Simulation summary

Formula	Case	Theory	Remark	Result
the gas-phase reaction Sr(OtBu)2 → Sr(OH)(OtBu) + Me2C=CH2	-	ωB97M(2)//PBE0-D3(BJ)	not checked against measurements	reaction enthalpy at 298 K 66.2 kJ/mol
gaseous NH	name: imidogen	CCSD(T)//ωB97X-D3(BJ)	not checked against measurements; spin-contaminated	vertical ionization energy 13.52 eV